## free-standing La2O3 (10-10) thin film of 4 cation layers (hexagonal, P-3m1), indices based on a 3.9 × 3.9 × 6.1 Å unit cell, 2×1 supercell, coverage of 5 H2O per 48 Å² on each side
r2SCAN+rVV10 results
remark: not checked against measurements; sensitive to the arrangement of H; the k-mesh can miss a band edge
average bulk-based EA of the two surfaces: 1.28 eV

## RhCl(PF3)2(ads) → Rh(PF3)2(ads) + Cl(ads) on Rh(111) at a B precoverage of 23.5 nm⁻², cell cross-section 1.57 nm^2
harmonic transition-state theory on rev-vdW-DF2 results
remark: this method missed its lab check on clean surfaces' barriers; the surface itself rearranges; a bond is so stretched that an adsorbate may be little more than its pieces; the layer rearranges into a higher form than its reference, and a lower one may exist; it may split as it lands; the layer has a lower arrangement that the search missed; the search may have missed a lower arrangement of the layer; no saddle, and the path may rise further; may be too fast, as any rise to the separated fragments isn't counted
base-10 logarithm of the forward reaction rate constant in s⁻¹ at 200 °C: 10.4
base-10 logarithm of the forward reaction rate constant in s⁻¹ at 300 °C: 10.7
base-10 logarithm of the forward reaction rate constant in s⁻¹ at 400 °C: 10.9

## one carbon atom on suspended monolayer 1H-WSe2 with a single top-side selenium vacancy, translocation transition state
r2SCAN+rVV10 results
remark: bonds of the sheet break open
elevation above the sheet's mid-plane: -1.45 Å
Bader charge on C: -0.75 e
local magnetic moment of C (PAW sphere): 0.00 μB
shortest guest–sheet C–Se distance: 1.89 Å
shortest guest–sheet C–W distance: 1.94 Å
displacement of the most displaced sheet atom: 0.68 Å

## bixbyite In2O3 [Ia-3, #206], Si at an interstitial site, defects of charge +4, ignoring scattering from mobile carriers
r2SCAN + T-matrix and Boltzmann transport results
remark: this method missed its lab check on dopants that give free carriers; the defect's scattering is probably a little low
300 K lattice thermal conductivity at a defect density of 1E17 cm-3: 13.4 W m⁻¹ K⁻¹
k_L (300 K, defect conc. 1e18 cm⁻³): 13.3 W m⁻¹ K⁻¹
lattice thermal conductivity at 300 K for a defect concentration of 1 × 10¹⁹ cm⁻³: 12.4 W m⁻¹ K⁻¹
κ_ph (T = 300 K, N_def = 1 × 10²⁰ cm⁻³): 8.52 W m⁻¹ K⁻¹

## P21/c Hf0.5Zr0.5O2 with 6.25% of the cations replaced by Er, charge-balanced by O vacancies at 1.56% site concentration, lattice-matched to the polar phase's (111) plane under +2% biaxial strain, own minimum-energy orientation, cation disorder from a single Hf15Zr15Er2O63 SQS
DFT-r2SCAN results
remark: not checked against measurements
energy relative to the polar orthorhombic Pca2_1 film: -5.7 meV per formula unit

## bare Cu2O(111), C atom (bonded to 3 H and N; one of 2 alike) of intact adsorbed SiMe3(NMe2), coverage 0.81 per nm²
PBEsol ΔSCF on r2SCAN+rVV10 geometries results
remark: not checked against measurements; another termination may be more stable; the surface is metastable, as it has a lower form
C 1s binding energy shift vs. C bound to 3 H and N in gas-phase DMATMS: -0.26 eV

## Si2N2O (100) surface [Cmc2_1, #36], sinoite structure, axes c < b < a, 17.8 Å slab, a cut that shares one atomic plane's atoms between the two sides, with O outermost on both sides, reconstructed in a cell of 7.33 × 7.33 Å at 97°, on one of the slab's two faces, for the outermost O atom
DFT-r2SCAN results
remark: may depend on the slab's thickness; the clean faces are a reconstruction, which may need heat to form; the slab may have begun to change phase, so it may depend on the thickness
partial charge from Bader analysis: -1.59 e
minimum O-Si distance: 1.71 Å

## wurtzite ZnO, S substituting for O neighboring a Zn vacancy, charge +1, spin 1/2, about C1 symmetry, nucleus: O with 3 Zn at 1.94 to 1.96 Å, 2.44 Å from the atom with the most spin
DFT-HSE06 results
principal component of A(¹⁷O) with the smallest absolute value: -60.9 MHz
intermediate-magnitude principal value of the ¹⁷O hyperfine tensor: -60.9 MHz
¹⁷O principal hyperfine coupling constant (largest in magnitude): -197 MHz
core-polarization contribution to the ¹⁷O isotropic hyperfine coupling constant: 38.9 MHz

## O vacancy with 2 added F near the a-HfO2/a-SiO2 interface (model 2), 0.3 Å into the a-HfO2 from interface 1
DFT-HSE06 results
remark: one site in one model; a lower structure may be missing; not checked against measurements
E_reaction (passivation, F2 reservoir) at E_F = E_midgap of amorphous HfO2, negative for exothermic: -7.93 eV
passivation reaction energy (negative if exothermic) from 2 HF, releasing H2, Fermi level at mid-gap of amorphous HfO2: -2.12 eV

## hydrolysis of SiF3–OSiF3 (a cluster mimicking SiO2) at the Si–O bond promoted by H3PO4(aq), associative pathway, 3 additional explicit waters, etchant concentration 1 mol/L
r2SCAN-D4/SMD//B3LYP-D4 results
remark: this method missed its lab check; the change with temperature is unreliable
log10(k_Eyring/s⁻¹) per bond at 80 °C with 1 mol/L etchant: 6.9
log10(k_Eyring/s⁻¹) per bond at 160 °C with 1 mol/L etchant: 6.2

## 4H-SiC [P6_3mc, #186], B substituting for C neighboring Mg substituting for Si, 4H polytype, charge 0, spin 1/2, on the hexagonal site of Si and the quasi-cubic site of C, about C1 symmetry, nucleus: Mg with 3 C at 2.05 to 2.15 Å and 1 B at 2.29 Å, part of the defect, 2.15 Å from the atom with the most spin
PBEsol on HSE06 geometries results
remark: this charge is never the stable one; the isotropic part lacks core polarization
²⁵Mg isotropic hyperfine coupling constant: 4.06 MHz
axial component b of the ²⁵Mg hyperfine tensor (A_∥ = A_iso + 2b): -2.05 MHz

## Co [P6_3/mmc, #194], cleavage along the (10-11) plane, interlayer spacing 1.56 Å at the cleavage plane
DFT-PBEsol results
areal density of broken bonds: 63.3 per nm²
elastic stiffness C′_33 (x′_3 along the plane normal): 399 GPa

## Ta2C [P-3m1, #164], additional atom of silicon, occupying a C site after displacing its C atom
DFT-r2SCAN results
Bader charge on Si: -0.74 e
magnetic moment on the Si atom: 0 μB
defect relaxation volume: 14.0 Å^3
minimum Si-Ta distance: 2.32 Å
minimum Si-C distance: 2.53 Å

## NiAl growth by thermal ALD on the aluminum-terminated (100) surface of NiAl with NiCl2 as the first precursor and AlH3(N(CH3)3) as the second, doses: 10 Pa for 2 s then 100 Pa for 10 s, with 5 s purges
a mean-field microkinetic model on optB88-vdW//rev-vdW-DF2 (worse than guessing on published processes) results
remark: this model missed its lab check; growth may be false or begin too cold, as the functionals may put it too far downhill; growth from the precursor alone may be false; saturation is unsure, as dense layers rebuild the surface; unlimited, CVD-like growth from an endless supply of gas, off the film's composition, with solid AlN favoured; the amount may depend on the film's assumed reach; the co-reactant alone keeps depositing its own metal; not yet steady
net Al deposition per ALD cycle at 300 °C: 50000 atoms/nm²
net Ni deposition per ALD cycle at 300 °C: 32 atoms/nm²

## a free-standing (001) film of 3 cation layers cut from polar orthorhombic (Pca21) Hf0.5Zr0.5O2, polar axis c, Hf and Zr in alternate planes, 1×2 cell, with 1 × (O²⁻ added on the positive face and O²⁻ taken off on the negative face) per 53 Å² cell
r2SCAN+rVV10 results
remark: not checked against measurements; it may have no barrier to the lower form; only metastable
average Bader charge on the cations of cation plane 1, counting from the surface with positive polarization charge: 2.57 e
average Bader charge on the cations of cation plane 2, counting from the surface with positive polarization charge: 2.65 e
average Bader charge on the cations of cation plane 3, counting from the surface with positive polarization charge: 2.58 e

## zinc-blende SiGe [F-43m], Re on Si's site, an ordered alloy, in its lowest form at each charge
DFT-HSE06 results
remark: not checked against measurements
relaxation volume for q = -1, E_F at the VBM: 2.9 Å^3
relaxation volume of the defect with charge -1, electron chemical potential at the CBM: 5.7 Å^3
dE_f/dε_∥ ((001) biaxial strain, tension positive, charge state -1, E_F = E_VBM): -20 meV/%
slope of defect formation energy vs. tensile strain, uniaxial stress along [110], charge -1, Fermi level at the valence band edge: -9 meV/%

## AuAl2 [Fm-3m], Ti on Au's site
DFT-r2SCAN results
remark: not checked against measurements
defect formation energy of dissolved Ti, chemical potentials fixed by bulk Ti and bulk Au: 3.66 eV

## amorphous In-Ga oxide (In:Ga = 3:1), In atom (bonded to 5 O; 2.75 Å from the defect) at interstitial H (charge +1; as a hydroxyl; nearest metals Ga at 2.4 Å, In at 2.6 Å, In at 2.7 Å, In at 2.8 Å and In at 3.1 Å)
HSE06 on r2SCAN geometries results
remark: such values missed their lab check, which had only other elements; a learned potential made the glass
¹¹⁵In NMR quadrupolar coupling parameter C_Q: 247 MHz

## Ir(111) surface step (CH3)3CNH2(a) → CH3C(CH2)(CH3)NH2(a) + H(a) (1.9 MeCp/nm² preadsorbed), cell cross-section 1.61 nm^2
RPBE//rev-vdW-DF2 results
remark: any barrier to entering the layer is left out
transition-state energy relative to the gas-phase reactant: 1.32 eV

## antipolar o-ZrO2 (Pbca) with 6.25% of cation sites occupied by Ga and 6.25% by V, cell and ions relaxed to zero stress, single Zr28Ga2V2O64 SQS cell
r2SCAN+rVV10 results
average Bader charge of Ga: 2.02 e
average Bader charge of Zr: 2.69 e
average Bader charge of V: 2.34 e
average Bader charge of O: -1.31 e

## C solute at the CSL-matched Cu(111)‖W(110) interface, one impurity atom per 1.11 nm², near-coincidence match of 10:8 surface cells, in-plane rotation 5.3°, misfit accommodated by straining the tungsten -0.3% and -2.3%
DFT-r2SCAN results
remark: this method missed its lab check; an idealized interface, with no sites tried inside the W; the conductor would break within itself first
change in Griffith work of interfacial separation per solute atom (Rice-Wang, negative if embrittling), solute on the tungsten fracture surface: -1.01 eV
W_sep(segregated) − W_sep(clean), solute on the W free surface: -0.15 J/m²

## As on Si's site with added H near the interface of SiO2 on Si0.75Ge0.25(001) strained to Si, 3.5 Å into the Si0.75Ge0.25 from interface 1
HISS results
remark: one site in one model; the passivant doesn't stay bonded at the defect; its depth differs with its charge; not checked against measurements
binding energy with respect to free atomic hydrogen for a mid-gap Fermi level in Si0.75Ge0.25 (positive means favourable): 1.12 eV
E_bind(H) (isolated-atom reference, exothermic positive, E_F = E_CBM of Si0.75Ge0.25): 1.71 eV

## amorphous indium gallium zinc oxide with an atomic ratio of In:Ga:Zn = 3:2:1, O atom (neighbours In at 2.13 Å (which has 5 O), In at 2.29 Å (5 O), In at 2.32 Å (6 O), In at 2.33 Å (5 O); 2.4 Å from the defect) at an O vacancy (charge 0; the missing O was bonded to 3 In; nearest metals In at 1.9 Å, In at 1.9 Å, In at 2.5 Å, In at 3.0 Å and Ga at 3.4 Å)
LAK ΔSCF on r2SCAN geometries results
remark: not checked against measurements; a learned potential made the glass
XPS chemical shift ΔE_b of the O 1s level relative to its mean in the defect-free film: -0.12 eV

## B4C [Cm, #8], Bi substituting for C, lattice site of multiplicity 2 and Wyckoff letter a, bonded to 6 B, bond lengths averaging 1.74 Å
DFT-r2SCAN results
QTAIM charge of the Bi atom with the defect in the +1 charge state: 0.30 e
QTAIM charge of the Bi atom with the defect in the -1 charge state: 0.43 e

## the gas-phase abstraction SiF4 + GeH3 → SiF3 + GeH3F
ωB97X-D3(BJ) results
change in entropy from reactants to products at 298 K and 1 bar: 21.5 J/(mol K)
ΔZPE of reaction: 3.1 kJ mol⁻¹

## the reaction cyclo[CH(CH3)CH2N(CH3)2SiO]* → SiN(CH2CH(CH3)(O))(CH3)2* on Ni(111)
optB88-vdW//rev-vdW-DF2 results
remark: not checked against measurements
ΔE_rxn (species adsorbed separately): 1.01 eV

## β-Si3N4, Al substituting for Si neighboring O substituting for N, at the N site with 3 Si neighbors (average distance 1.73 Å), spin moment 0 μB in the 0 charge state and 1 μB in the -1 charge state
HISS results
remark: one charge is never the lowest (negative U); one vibration describes it poorly; from an extrapolated curve; such values missed their lab check
Huang–Rhys factor in charge state -1, starting from the geometry of charge state 0: 58

## vapor-phase conversion of Mo(CH2CHCHCH2)2 and N2O to MoO(CH2CHCHCH2)2 and N2 via oxygen transfer
ωB97M-V//ωB97X-D3(BJ) results
remark: this method missed its lab check on transition metals' reaction enthalpies
ΔH_rxn at 298 K: -419.4 kJ mol⁻¹
Gibbs free energy of the products relative to the reactants at 100 °C and 1 bar: -419.1 kJ mol⁻¹
Gibbs free energy of the products relative to the reactants at 200 °C and 1 bar: -419.1 kJ mol⁻¹
Gibbs free energy of the products relative to the reactants at 300 °C and 1 bar: -419.0 kJ mol⁻¹
Gibbs free energy of the products relative to the reactants at 400 °C and 1 bar: -419.0 kJ mol⁻¹

## Zn/La co-doped SrHfO3 perovskite (1 Zn replacing Hf and 2 La replacing Sr per 8 f.u.), lowest-energy config. found, stress = 0, SG P1, pseudocubic a ≤ b ≤ c, single domain, 0 K, const. strain
DFT (LDA) results
remark: the same calculation in r2SCAN+rVV10 missed its lab check
average total (electronic + ionic) dielectric constant: 27.7
static dielectric tensor component ε_aa: 28.3
static dielectric tensor component ε_bb: 27.2
static relative permittivity along the c axis: 27.4

## Ti-site In in amorphous TiSi, site-averaged
RPBE on r2SCAN geometries results
remark: not checked against measurements; a learned potential made the glass; only 2 sites gave a value; sites were chosen for an easy hop of the host's atom
migration barrier into a neighboring Ti vacancy: 0.23 eV
ΔE_a vs Ti self-diffusion, vacancy hop (barrier difference − binding): -0.67 eV

## (Sc, V) co-doped rutile TiO2 with 1 Sc and 1 V on Ti sites in 16 formula units, T = 0 K, single domain, strain fixed at the zero-stress geometry, most favorable configuration found, SG Cm, ideal rutile cell axes, a ≤ b
r2SCAN+rVV10 with PBEsol's Born charges and ε∞ results
remark: this method missed its lab check; the cell is polar, so this may be a frozen ferroelectric's response; undoped rutile TiO2 comes out much too soft
average total (electronic + ionic) dielectric constant: 229
static dielectric tensor component ε_aa: 217
static dielectric tensor component ε_bb: 217
static relative permittivity along the c axis: 254

## Si-N cleavage reaction in the SiN_x wet etch by aqueous H3PO4 (model cluster Si(OH)3-NHSiH3), associative pathway, 2 additional explicit waters, etchant concentration 1 mol/L
r2SCAN-D4/SMD//B3LYP-D4 results
remark: this method missed its lab check; the change with temperature is unreliable; ωB97M-V's Si-N barriers are far below those from measured etch rates
log10(k_Eyring/s⁻¹) per bond at 80 °C with 1 mol/L etchant: 6.7
log10(k_Eyring/s⁻¹) per bond at 160 °C with 1 mol/L etchant: 6.0